According to DFT (PBE), YNaOS (11-20) [P3m1] (8.5-Å-thick slab) has an ionization potential (IP) of 4.80 eV.

At the DFT (PBE) level, Y<sub>2</sub>AlSnGe<sub>2</sub> (100) [C2/m] (5.2-Å-thick slab) shows a work function of 3.13 eV.

According to DFT-LDA, a 2D slab of SnO (tin(II) oxide) [Pmn2<sub>1</sub>] (layer count 4) has a conduction band minimum below the vacuum level of 3.66 eV. As measured, SnO (P4/nmm) has an electron affinity of 3.8 eV (printed film about 4 nm thick, UPS).

At the DFT-LDA level, a neutral S-on-Pb antisite in galena (PbS) [Fm-3m] (32-atom cell, Pb-rich) (remark: doubtful: it includes the strain energy of another functional's geometry) shows an E<sub>form</sub> of 4.24 eV.

According to DFT-LDA, NaIn<sub>3</sub> [Fm-3m] has a ΔH<sub>f</sub> of -0.09 eV atom⁻¹.

According to PBE+D3(BJ), Sn4S5Se3 [Pm] has a unit cell dimension a of 6.456 Å, a cell parameter along the b axis of 3.734 Å and a c-axis lattice parameter of 11.81 Å.

According to DFT (PBE), a neutral aluminum antisite on the arsenic site (Al<sub>As</sub>) (next to 4 Ga) in Ga<sub>2</sub>AlAs<sub>2</sub>Sb [P3m1] (24-atom supercell) has a mean radial displacement of the defect's first coordination shell (positive outward) of 0.001 Å and a largest displacement of a host atom of 0.055 Å.

At the HSE06@PBE level, a sheet of W2MoS3Se3 [Cm] (1 layer) shows a theoretical band gap E<sub>g</sub> of 2.26 eV.

At the r2SCAN meta-GGA level, KMgBi (100) [P4/nmm] (4.9-Å-thick slab) shows an average nearest-neighbor distance of 3.052 Å, a distance between the top and bottom atomic planes of the slab of 3.062 Å and a shortest interatomic distance of 2.850 Å.

According to DFT (PBE), the (100) surface of orthorhombic LaScO3 [Pnma] (5.8 Å film) has a conduction band minimum below the vacuum level of 1.55 eV.

According to DFT (PBEsol), NiAg (11-20) [P-6m2] (4.0-Å-thick slab) (remark: doubtful) has a magnetic moment of 0.29 μB per atom.

At the r2SCAN meta-GGA level, a neutral W-on-Si antisite (next to 2 Mo, 5 Si and 3 Ta) in TaWMoSi6 [Cm] (27-atom cell) shows a mean radial displacement of the defect's first coordination shell (positive outward) of 0.023 Å and a largest displacement of a host atom of 0.046 Å.